amorphous InGaZnO4 cooled from the melt at 270 K/ps, Ga atom (bonded to 4 O; to 5 O without the defect; 3.19 Å from the defect) at interstitial H (charge -1; as H on metal; nearest metals Zn at 1.7 Å, In at 1.8 Å, Zn at 2.9 Å, Ga at 3.2 Å and In at 3.4 Å) | r²SCAN (remark: such values missed their lab check; a learned potential made the glass; usually not the lowest form at this charge; includes a lasting rearrangement of the glass) | C_Q (e²qQ/h) of ⁷¹Ga -17.2 MHz | EFG tensor asymmetry 0.28